crystal, symmetry, theory, remark, formation energy from the elements [eV per atom], measured
TlCdCrF6, P312, rMS-RPBEl, doubtful: it includes the strain energy of another functional's geometry, -2.2, -
CdS, P42/mnm, BEEF-vdW, -, -0.7, "CdS (greenockite, P63mc): formation enthalpy = -161.9 kJ/mol (298.15 K)"
MgCdSe2, R-3m, GGA-PBEsol, -, -0.8, -
W3ZrS6Te2, Imm2, MACE-MPA-0 (machine-learned potential), doubtful: it includes the strain energy of another functional's geometry, -0.7, -
CaCePd2As2, P-3m1, r2SCAN meta-GGA, -, -1.2, -
lithium metaarsenite, P21/m, PBEsol+D3(BJ), doubtful: it relaxed to a cell whose proportions differ from the given one's by over 8%, -1.5, -
Sc2CoAlGe, C2/m, r2SCAN meta-GGA, -, -0.6, -
Ag3AuS2, R32, r2SCAN meta-GGA, -, -0.1, -
MnPtSe4, C2/m, LAK, doubtful: it includes the strain energy of another functional's geometry, -0.5, -
Cd3ZnS2Te2, Pmm2, PET-MAD-S 1.6 (machine-learned potential), -, -0.7, -
Ag4Cu3, I4/mmm, GGA-PBEsol, -, 0.1, -
YBi, Pm-3m, r2SCAN meta-GGA, -, -0.7, "YBi (NaCl type, Fm-3m): formation enthalpy = -44 kcal/mol"
Mg5Ni6Al, Immm, MACE-MPA-0 (machine-learned potential), -, -0.2, -
Re3Si, Pm-3n, LAK, -, 0.2, Re3Si (phase not stated): formation enthalpy = -12.6 kcal/mol (298 K)
FeInO4, I41md, OFR2, doubtful: it includes the strain energy of another functional's geometry, -1.2, -
In2TeSe, P63mc, RPA@r2SCAN, -, -0.5, -
In2AlN2As, P3m1, GGA-PBEsol, doubtful: it includes the strain energy of another functional's geometry, -0.3, -
Pb2SnZnTe4, R-3m, r2SCAN meta-GGA, -, -0.3, -
CaInCl6, Fm-3m, GGA-PBEsol, -, -1.3, -
Au6Ni5, Immm, MACE-MPA-0 (machine-learned potential), -, 0.1, -
PdPt3GeSi3, R3m, GGA-PBEsol, -, -0.5, -
Ti8NiHg3, P4/mmm, r2SCAN+rVV10, -, -0.2, -
PtNi7, P-6m2, r2SCAN meta-GGA, -, 0.0, -
Bi4SeS, P-3m1, optPBE-vdW, -, -0.2, -